Simulation summary

[SCAN+rVV10] VCrRuGa intermetallic in No. 216, (110) surface plane, 4.2 Å film (remark: doubtful): electron work function = 4.86 eV
[HISS] NbW3Mo2 intermetallic in No. 74, (110) surface plane, 4.0 Å film: electron work function = 4.18 eV
[M11] GeSi7 in No. 1, neutral antisite Ge on the Si sublattice (Ge(Si)) (site 5 of 14), 32-atom cell: computed widest band gap in the vicinity of the Fermi level = 5.390 eV, computed E_gap (HOMO-LUMO) = 5.390 eV
[r²SCAN] AgAl3 intermetallic in No. 59, (100) surface plane, 5.8 Å film: mean nearest-neighbor separation = 2.678 angstrom, slab thickness between the outermost nuclei = 4.227 angstrom, shortest nearest-neighbor distance = 2.619 angstrom
[HSE06] BaZnInGa2 in Imm2, (010) surface, 11.3 Å film (remark: doubtful): density of states N(E) averaged over approximately EF ± 0.2 eV = 0.413 states/eV per atom
[HSE06] BeHgS2 in R3m: computed widest band gap in the vicinity of the Fermi level = 1.802 eV, computed E_gap (HOMO-LUMO) = 1.802 eV
[PET-OMat-S (machine-learned potential)] NaLiCaBr4 (sodium lithium calcium bromide) in No. 8: incompressibility = 11 GPa
[HLE17] SiAsS in P-1, sheet, 2 layers: electron affinity (EA) = 4.68 eV
[HSE06] CaPS3, C dopant on a P site (C(P)) in a sheet, 1 in 6: a-axis lattice constant = 6.542 angstrom, height difference Δz between the highest and lowest atoms = 3.365 angstrom, per-atom area change ΔA/A0 = -0.554 %
[rev-vdW-DF2] CoPtNi2 intermetallic in No. 119, (100) surface plane, 9.0 Å film: magnetic moment per atom = 0.92 μB/atom
[LDA] W6Si3CN2 in No. 3 (remark: doubtful: it includes the strain energy of another functional's geometry): excess enthalpy over a mechanical mixture of Pmm2 W2SiN and Pmm2 W2SiC = -11.11 meV per atom
[PBEsol] PtAu5Cu6 intermetallic in No. 71, (001) surface plane, 17.7 Å film: density of states N(E) averaged over approximately EF ± 0.2 eV = 0.273 states/eV per atom
[r²SCAN] NbPtGe in Pnma: density of states N(E) averaged over approximately EF ± 0.4 eV = 0.554 states/eV per atom
[r2SCAN+SOC] ScHfRhZn intermetallic in No. 99, Li dopant on a Zn site (Li(Zn)), 1 in 8: density of states N(E) averaged over approximately EF ± 0.4 eV = 0.649 states/eV per atom
[r2SCAN+D4] Cd2Hg3STe4 in No. 8, (010) surface plane, 9.0 Å film (remark: doubtful: it includes the strain energy of another functional's geometry): surface energy γ = 0.26 J m⁻²
[PET-OMAD-S (machine-learned potential)] CdHg3BeSTe4 in No. 6: highest zone-center phonon frequency of the computed cell = 461.8 1/cm, excess enthalpy over a mechanical mixture of R3m Cd4BeSTe4 and R3m Hg4BeSTe4 = 4.599 meV per atom
[BLYP] HgSn3SbAs in No. 11: density of states N(E) averaged over approximately EF ± 0.4 eV = 0.477 states/eV per atom
[vdW-DF-cx] K3Sb2 (potassium antimonide) in No. 15, (110) surface plane, 19.3 Å film (remark: doubtful: it includes the strain energy of another functional's geometry): surface energy γ = 0.32 J m⁻²
[HISS+SOC] Hf2S3Se in No. 6, free-standing 2D crystal, 4 layers (remark: doubtful): electron affinity (EA) = 5.04 eV
[PBEsol] SrCo2GeP in No. 107: density of states N(E) averaged over approximately EF ± 0.4 eV = 0.641 states/eV per atom
[HISS] MgLa2VO6 (magnesium lanthanum vanadium oxide) in No. 148, neutral O vacancy (Vac(O)), 30-atom cell (remark: doubtful): computed widest band gap in the vicinity of the Fermi level = 1.303 eV
[HSE06] Zn2CdHg2Se2Te3 in No. 8: crystal density = 6.505 g/cc, mean nearest-neighbor separation = 2.611 angstrom, a-axis lattice constant = 14.60 angstrom, b-axis length = 4.411 angstrom, lattice constant c = 10.77 angstrom, conventional unit cell angle β = 119.3 °
[BEEF-vdW] GeS2 in Fdd2, (100) surface, 9.2 Å film: electron affinity (EA) = 4.22 eV
[r2SCAN+rVV10] La2Pt3AuSi4 in P-4m2, neutral Pt-on-Si antisite (site 1 of 3), 30-atom cell, from the pure elements: energy of formation = 1.36 eV